Computed values

## beta-TeO2 [Pbca]
r2SCAN+D4 results
E_f: -1.10 eV per atom
experimental value: formation enthalpy = -1.12 eV/atom (orthorhombic)

## ZnIrTi [#164]
r2SCAN results
E_f: -0.71 eV per atom

## Si2B11P [#8]
r2SCAN results
E_f: -0.18 eV per atom

## ordered V3As0.5P0.5 [#200]
r2SCAN results
E_f: -0.62 eV per atom

## MgVBe2 [P21/m]
r2SCAN results
E_f: -0.10 eV per atom

## FeCs3I5 [#65]
r2SCAN+U+rVV10 results
E_f: -1.32 eV per atom

## WTaC2 [#166]
r2SCAN results
E_f: -0.20 eV per atom

## MoGe [#62], nonmagnetic calculation
r2SCAN+rVV10 results
E_f: -0.04 eV per atom

## MnY3O6 [#123]
r2SCAN+U results
E_f: -3.30 eV per atom

## MgYLaO4 [#19]
r2SCAN results
E_f: -3.46 eV per atom

## InBi3Te6 [#12]
r2SCAN+rVV10 results
E_f: -0.29 eV per atom

## Ni3SiO5 [#2]
r2SCAN+U results
E_f: -1.80 eV per atom

## TiZnSb2O6 [#2]
r2SCAN+rVV10 results
E_f: -2.07 eV per atom

## MoZn2O5 [#14]
r2SCAN results
E_f: -1.82 eV per atom

## MgCaGe [#62]
r2SCAN results
E_f: -0.66 eV per atom

## VAuCl6 [#63]
r2SCAN+U+rVV10 results
E_f: -0.86 eV per atom

## CaSiAs2S6 [#5]
r2SCAN results
E_f: -0.80 eV per atom

## Ti2RhCu2Ge2Si2 [P4/nmm]
r2SCAN results
E_f: -0.39 eV per atom

## Li4Mn(O2)3 [R3c]
PBE0 results
E_f: -1.26 eV per atom

## Pd4In3Ge [Im-3m]
r2SCAN results
E_f: -0.44 eV per atom

## PaAg4Sb3O12 [#160]
r2SCAN results
E_f: -1.49 eV per atom

## NiLuO2 [#11]
r2SCANh results
E_f: -2.60 eV per atom

## La2Mg3N4 [P63/mmc]
r2SCAN results
E_f: -1.12 eV per atom

## In2ScN3 [#36]
r2SCAN results
E_f: -0.69 eV per atom

## CaLa2ZrSe6 [Pnnm]
r2SCAN results
E_f: -2.08 eV per atom

## Ni4Co2B [#14]
r2SCAN results
E_f: -0.10 eV per atom

## CuFeCa2As2 [#187]
r2SCAN results
E_f: -0.74 eV per atom

## FeOBr [#29]
r2SCAN+U+rVV10 results
E_f: -1.15 eV per atom

## YIn3N4 [P3m1]
r2SCAN results
E_f: -0.50 eV per atom

## double perovskite InNaCs2Cl6
HSEsol results
E_f: -1.83 eV per atom

## AlF3 [P42/m]
r2SCAN results
E_f: -3.64 eV per atom
experimental value: AlF3 (R-3c): formation enthalpy = -1505 kJ/mol, or -3.9 eV/atom (298 K)

## MnTa2Mg [#12]
r2SCAN results
E_f: 0.32 eV per atom